{"formula": "zinc-blende GeSi", "sg": "F-43m", "case": "Co on Ge's site, ordered model, neutral, 1 unpaired electron, 1e20 defects/cm³", "xc": "HSE06 (partly with r2SCAN force constants) + T-matrix and Boltzmann transport", "remark": "the same calculation in r2SCAN missed its lab check; leaves out scattering by the defect's spin or reorientation; rough, as its electronic state depends on the k-points; the real, disordered material conducts heat much less well", "decrease in the lattice contribution to the thermal conductivity at room temperature [%]": 75, "300 K thermal resistivity rise due to defects [m K/kW]": 23}
{"formula": "3C-carborundum", "sg": "No. 216", "case": "interstitial Mn atom (Mn_i), charge +2, 5 unpaired electrons, no free-carrier scattering, 1e20 defects/cm³", "xc": "PBEsol (partly with r2SCAN force constants) + T-matrix and Boltzmann transport", "remark": "the same calculation in r2SCAN missed its lab check on dopants that give free carriers; the defect's scattering is probably a little low; leaves out scattering by the defect's spin or reorientation; may not be converged in the phonon mesh", "decrease in the lattice contribution to the thermal conductivity at room temperature [%]": 57, "300 K thermal resistivity rise due to defects [m K/kW]": 2.7}
{"formula": "rutile stannic oxide", "case": "substitutional Cu on the Sn site (Cu_Sn), charge -1, 2 unpaired electrons, no free-carrier scattering, 1e20 defects/cm³, averaged over directions", "xc": "PBEsol (partly with r2SCAN force constants) + T-matrix and Boltzmann transport", "remark": "the same calculation in r2SCAN missed its lab check on dopants that give free carriers; the defect's scattering is probably a little low; leaves out scattering by the defect's spin or reorientation", "decrease in the lattice contribution to the thermal conductivity at room temperature [%]": 15, "300 K thermal resistivity rise due to defects [m K/kW]": 4.7}
{"formula": "β-Ga2O3", "sg": "C2/m", "case": "Bi on Ga's site, octahedral Ga site, neutral, 1e20 defects/cm³, averaged over directions", "xc": "r2SCAN + T-matrix and Boltzmann transport", "remark": "this method missed its lab check; probably a little high, from the phonon mesh", "decrease in the lattice contribution to the thermal conductivity at room temperature [%]": 36, "300 K thermal resistivity rise due to defects [m K/kW]": 30}
{"formula": "ZnInGaO4", "sg": "R3m", "case": "Au on In's site, ordered model, neutral, 1e20 defects/cm³, averaged over directions", "xc": "HSE06 (partly with r2SCAN force constants) + T-matrix and Boltzmann transport", "remark": "the same calculation in r2SCAN missed its lab check; the real, disordered material conducts heat much less well; probably a little high, from the phonon mesh", "decrease in the lattice contribution to the thermal conductivity at room temperature [%]": 14, "300 K thermal resistivity rise due to defects [m K/kW]": 6.8}
{"formula": "beta-trisilicon tetranitride", "sg": "No. 176", "case": "substitutional Cd on the Si site (Cd_Si), charge -2, no free-carrier scattering, 1e20 defects/cm³, averaged over directions", "xc": "PBEsol (partly with r2SCAN force constants) + T-matrix and Boltzmann transport", "remark": "the same calculation in r2SCAN missed its lab check on dopants that give free carriers; the defect's scattering is probably a little low; this method makes the pure crystal's conductivity far too high; a defect's relative effect may be much too large", "decrease in the lattice contribution to the thermal conductivity at room temperature [%]": 72}
{"formula": "bixbyite In2O3", "sg": "Ia-3", "case": "Au on In's site, S6-symmetric In site, neutral, 1e20 defects/cm³", "xc": "HSE06 (partly with r2SCAN force constants) + T-matrix and Boltzmann transport", "remark": "the same calculation in r2SCAN missed its lab check", "decrease in the lattice contribution to the thermal conductivity at room temperature [%]": 11, "300 K thermal resistivity rise due to defects [m K/kW]": 9.3}